Simulation summary

Ca1 Ge12 Pt4 (Im-3)
functional: r²SCAN
states at the Fermi level: 0.47 per eV per atom

C8H6Br2CdN4 (Cmcm)
functional: r2SCAN+rVV10
electrons per atom (filled shells, H 1s): 0.7
band centre from the valence band top (filled shells, H 1s): -6.14 eV
electrons per atom (filled shells, Br 4p): 5.7
band centre from the valence band top (filled shells, Br 4p): -1.05 eV

Ta2MnNi9 (P4/mmm)
functional: r²SCAN
bulk modulus: 219 GPa

O8 S2 Sn1 (C2/m)
functional: r2SCAN+rVV10
hole mass (at 5° from a): 7.9 m_e
hole mass (along b): 10 m_e
hole mass (at 5° from the normal to the ab plane): 20 m_e

BaYCuCoO5 (P4mm)
functional: r2SCAN+U
nearest neighbours (Co–O): 1.78 Å
nearest neighbours (Cu–O): 1.94 Å
nearest neighbours (Y–O): 2.35 Å
nearest neighbours (Ba–O): 2.75 Å

ScAs (P63/mmc)
functional: r²SCAN
resistivity times mean free path along worst axis: 97.6 ×10⁻¹⁶ Ω m²

ordered La2Ga0.5Al0.5 (C2/m)
functional: r²SCAN
elastic constant (C44): 25.5 GPa
elastic constant (C55): 22.3 GPa
elastic constant (C66): 27.3 GPa
elastic constant (C15): -13.9 GPa
elastic constant (C25): -4.8 GPa
elastic constant (C35): 1.3 GPa

Ce2 Ge1 N5 Zr1 (Cmc2_1)
functional: HSE06
theoretical least direct gap: 0.46 eV